Pb3Sb2Te6 [No. 166]
functional: r²SCAN+rVV10
enthalpy of formation: -0.3 eV atom⁻¹

BaRh2Ge2 [I4/mmm]
functional: PBE
enthalpy of formation: -0.7 eV atom⁻¹